HCOOH/monoclinic HfO2(001) adsorption system, bare surface, not dissociated, surface concentration 0.95E14 cm-2 by r²SCAN+rVV10 (remark: the surface is metastable, as it has a lower form; at best metastable, as a reacted form is lower in r2SCAN+rVV10; a bond of the surface opens) → surface deformation energy 1.52 eV, ΔE_def of the adsorbate 2.49 eV, adsorbate-surface interaction energy E_int at the adsorbed geometry -6.89 eV, ΔE_c,nl on adsorption (nonlocal dispersion term) -0.32 eV, change in zero-point energy upon adsorption 0.10 eV, highest adsorbate harmonic frequency 3522 cm⁻¹
α-Al2O3, La_Al-Si_Al associate, charge 0, spin 1/2, about C1 symmetry, nucleus: O with 1 Si at 1.72 Å and 3 Al at 1.92 to 2.09 Å, 1.72 Å from the atom with the most spin by DD-PBE0 on HSE06 geometries (remark: this charge is never the stable one) → isotropic hyperfine parameter a for ¹⁷O -64.2 MHz, anisotropic ¹⁷O hyperfine coupling constant b (A∥ = a + 2b) -6.77 MHz, spin-up minus spin-down electron count in the atom's Voronoi cell 0.041 electrons
gas-phase ligand exchange AlH(CH3)2 + Si(CH3)3(N(CH3)2) → AlH(N(CH3)2)(CH3) + Si(CH3)4 by PBE0-D3(BJ)//ωB97X-D3(BJ) (remark: not checked against measurements) → 298 K reaction enthalpy -44.2 kJ mol⁻¹
SiFI(a) → SiF(a) + I(a) on the Si-terminated (110) face of Mo5Si3 by harmonic transition-state theory on optB88-vdW//rev-vdW-DF2 (remark: the same calculation in rev-vdW-DF2 missed its lab check on barriers) → lg(k_fwd/s⁻¹) at 200 °C 9.2, lg(k_fwd/s⁻¹) at 300 °C 9.8, lg(k_fwd/s⁻¹) at 400 °C 10.2, log10 of the reverse reaction rate per site in s⁻¹ at unit coverages and 300 °C 5.0
low-cristobalite SiO2(101) (single-silanol coverage: 4.9 nm⁻²), band of the bend of OH bonded to Si (mixed with the Si-O stretch of OH bonded to Si; motion of the slab's own bonds; 2 modes per cell) at the reacting site before the step O-H* + SiMe2(NMe2)2 → O-SiMe2(NMe2)* + HNMe2, slab model with a cell area of 1.6 nm² by rev-vdW-DF2 (remark: not checked against measurements) → I_IR per cell (E ⊥ surface) 27 km/mol
displacement of H2O from [Au(C3H4N2)(H2O)3]³⁺ by C3H4N2 to form [Au(C3H4N2)2(H2O)2]³⁺ in aqueous solution, ligand, in any protonation state: pyrazole by ωB97M-V/SMD//B3LYP-D4 with 12 explicit outer waters plus a DLPNO-CCSD(T) correction found without them (remark: the same calculation in ωB97M-V/SMD missed its lab check; the method's mean absolute error on like measurements is 2.3 log units) → log K for binding at 25 °C 9.9
m-ZrO2, Ca_Zr-Ta_Zr associate, charge -2, spin 1/2, about C1 symmetry, nucleus: O with 1 Ta at 2.03 Å and 2 Zr at 2.08 to 2.14 Å, 2.03 Å from the atom with the most spin by HSE06 → p contribution to the site's PAW-sphere spin magnetisation 0.001 electrons
amorphous Ga-Zn oxide (Ga:Zn = 1:2), O atom (bonded to 2 Ga and 1 Zn at 1.84 to 1.94 Å), defect-free, quenched sample 4 by r²SCAN (remark: such values missed their lab check; a learned potential made the glass) → ¹⁷O C_Q 5.57 MHz, η (EFG) 0.15
ordered Hf0.5Zr0.5O2 (Pc, monoclinic), Al_Zr-Al_Zr associate, polar orthorhombic phase, Hf and Zr in alternate (001) planes, charge -1, spin 1/2, about C1 symmetry, nucleus: O with 1 Al at 1.86 Å, 1 Hf at 2.14 Å and 1 Zr at 2.29 Å, 2.85 Å from the atom with the most spin by PBEsol on HSE06 geometries (remark: this charge is never the stable one) → isotropic hyperfine parameter a for ¹⁷O -5.04 MHz, anisotropic ¹⁷O hyperfine coupling constant b (A∥ = a + 2b) -8.90 MHz, ¹⁷O quadrupole coupling constant 2.14 MHz, spin-up minus spin-down electron count in the atom's Voronoi cell 0.056 electrons
β-Ga2O3 (C2/m), Pb on Ga's site, on the Ga site with 6 O neighbours at a mean 2.00 Å, net spin 1 μB at charge 0 and 0 μB at charge -1 by r²SCAN (remark: one charge is never the lowest (negative U)) → generalised configuration coordinate offset ΔQ between the 0 and -1 charge states 2.14 amu^½ Å, largest atomic displacement between the 0 and -1 charge states 0.18 Å
β-Si3N4(10-10) with surface group densities of 4.5 nm⁻² for NH2 and 4.5 nm⁻² for NH, etch step (*N)Si(OH)3 + H2O(g) → *NH + Si(OH)4(g) (H2O breaking the last Si-N back bond; once the site has reacted with 2 H2O; the site also has a dative bond to *NH2), lateral cell size: 1.32 nm² by HSE06-D3(BJ)//r²SCAN+rVV10 with a ωB97M-V cluster correction (remark: r2SCAN+rVV10 missed its lab check on barriers; a barrierless path may exist; a higher saddle may lie on the way; a lower path may exist) → activation energy from the adsorbed state 1.25 eV, transition state energy E_TS referenced to the free reactants 0.57 eV, backward barrier from the surface-bound products 2.11 eV, maximum energy increase from any state to any later state along the reaction path, counting desorption 1.42 eV
a Si dangling bond (backed by two Si and one O) near the interface of HfO2/nitrided SiO2 on Si(001), 0.4 Å into the Si from interface 4, the lower (001) face of Si against SiO2, total charge 0, reaction: Si• + H2 → Si-H + H by HISS (remark: one path at one site in one model; the same calculation in HSE06 missed its lab check) → total-energy change from separated reactants to separated products 0.81 eV